{"compound": "TaHf₇Mg₃Na₃N₁₄", "space_group": "R3", "method": "r2SCAN meta-GGA", "computed direct gap Eg^dir [eV]": 1.93}
{"compound": "Zn₉CuO₁₀", "space_group": "P1", "method": "r2SCAN+U+rVV10", "ρ [g/cc]": 5.78}
{"compound": "NbCrYO₇", "space_group": "P1̄", "system": "nonmagnetic calculation", "method": "r2SCAN+rVV10", "E_f [eV atom⁻¹]": -2.8}
{"compound": "MnCs₂F₅", "space_group": "P4/mmm", "method": "r2SCAN+U", "E_f [eV atom⁻¹]": -3.0}
{"compound": "AlPSe4", "space_group": "I-4", "method": "r2SCAN meta-GGA", "E_f [eV atom⁻¹]": -0.5}
{"compound": "MoFe₂O₆", "space_group": "C222", "method": "r2SCAN+U", "volume [A^3/atom]": 12}
{"compound": "TlH₃Br₄(101̄4) surface", "space_group": "R3̄c", "method": "r2SCAN+rVV10", "E_surf [J m⁻²]": 0.1}
{"compound": "CoThCl6", "space_group": "Pnna", "method": "HSE06+D3", "computed direct gap Eg^dir [eV]": 4.49, "ρ [g/cc]": 3.55}
{"compound": "CuLi₃Te₂", "space_group": "P4̄m2", "method": "HSE06 hybrid DFT", "computed VBM–CBM gap [eV]": 2.6}
{"compound": "Sr₅O₃", "space_group": "P4/nmm", "method": "r2SCAN meta-GGA", "volume [A^3/atom]": 27}
{"compound": "lanthanum orthotellurate", "space_group": "P2₁2₁2₁", "method": "a learned potential, on a structure that the potential relaxed and DFT didn't", "MLIP-relaxed volume (no DFT relaxation) [A^3/atom]": 14.86, "MLIP formation energy (MLIP-relaxed structure, no DFT relaxation) [eV atom⁻¹]": -2.828, "MLIP energy above competing phases (MLIP-relaxed structure, no DFT relaxation) [meV/atom]": -181}
{"compound": "MnSe", "space_group": "P4/nmm", "method": "r2SCAN meta-GGA", "ρ [g/cc]": 4.49, "energy relative to competing phases [meV/atom]": 35, "cohesion energy [eV atom⁻¹]": 3.78, "measured": "MnSe (Fm-3m): cohesive energy 680 kJ/mol (heats of formation); MnSe (α, NaCl type, Fm-3m): density 5.47 g/cm³ (X-ray lattice constant)"}
{"compound": "TaSc₂LiO₆", "space_group": "Pmn2₁", "method": "an optimally tuned hybrid (PBE-based, with a spin-orbit correction)", "computed direct–fundamental bandgap difference (optimally tuned hybrid functional) [eV]": 0.00}
{"compound": "chalcopyrite InAuTe₂", "method": "HSE06 hybrid DFT", "computed direct gap Eg^dir [eV]": 0.05}
{"compound": "VAl₂Cd₄Li₅S₁₂", "space_group": "P2", "method": "r2SCAN meta-GGA", "ρ [g/cc]": 3.09, "energy relative to competing phases [meV/atom]": 25, "cohesion energy [eV atom⁻¹]": 3.63}
{"compound": "MnTiGe₂", "space_group": "Pbam", "method": "r2SCAN meta-GGA", "volume [A^3/atom]": 15}
{"compound": "NaAg2Fe5S9", "space_group": "P21", "method": "r2SCAN meta-GGA", "maximum local moment m_max [μB]": 3.39, "saturation magnetization [T]": 0.00}
{"compound": "SnSc₂O₅", "space_group": "Cmcm", "method": "r2SCAN meta-GGA", "computed direct gap Eg^dir [eV]": 4.42}
{"compound": "In₃YO₆", "space_group": "P1", "method": "r2SCAN meta-GGA", "volume [A^3/atom]": 14}
{"compound": "LiNi(SO4)F", "space_group": "P-1", "system": "(01-1) surface", "method": "r2SCAN+U", "E_surf [J m⁻²]": 0.6}
{"compound": "monoclinic TiO", "space_group": "C2/m", "method": "r2SCAN+U", "computed direct gap Eg^dir [eV]": 0.45}
{"compound": "SnZrBaO₅", "space_group": "Cm", "method": "r2SCAN meta-GGA", "volume [A^3/atom]": 15}
{"compound": "ordered Zr₀.₂₅Ti₀.₇₅Mn₂(112̄0) surface", "space_group": "P3m1", "system": "nonmagnetic calculation", "method": "DFT (PBEsol)", "E_surf [J m⁻²]": 3.1}
{"compound": "barium carbide", "space_group": "Cmmm", "method": "r2SCAN meta-GGA", "net spin moment [μB/atom]": 0.0}
{"compound": "InCo₆N₃", "space_group": "Cmmm", "method": "r2SCAN meta-GGA", "ρ [g/cc]": 4.88, "energy relative to competing phases [meV/atom]": 142, "cohesion energy [eV atom⁻¹]": 4.39, "DOS at EF [per eV per atom]": 0.52}
{"compound": "phosphorus pentoxide", "space_group": "P2₁", "method": "r2SCAN+rVV10", "ρ [g/cc]": 2.51, "cohesion energy [eV atom⁻¹]": 5.15, "measured": "P4O10 (phase not stated): density 2300 kg/m³ (298 K), cohesive energy 6734.3 kJ/mol (enthalpy of atomisation at 298.15 K)"}
{"compound": "Sn3Sb2", "space_group": "R-3m", "method": "r2SCAN+rVV10", "E_f [eV atom⁻¹]": 0.0}
{"compound": "GaSbPo2", "space_group": "R-3m", "system": "(10-17) surface", "method": "r2SCAN+D4", "E_surf [J m⁻²]": 0.4}
{"compound": "manganese thiochromite", "space_group": "C2/m", "method": "r2SCAN meta-GGA", "elastic shear modulus [GPa]": 45, "Young's modulus [GPa]": 112}
{"compound": "Hg₃Tl₂Te₄", "space_group": "C2/c", "method": "r2SCAN+rVV10", "E_f [eV atom⁻¹]": -0.2}
{"compound": "Ag4TeO5", "space_group": "I4/m", "system": "temperature: 500, phases: crystal", "method": "r2SCAN meta-GGA", "AIMD crystal volume at 500 K [A^3/atom]": 14.30}
{"compound": "AlMoO₇P", "space_group": "P1̄", "method": "r2SCAN+rVV10", "E_f [eV atom⁻¹]": -2.6}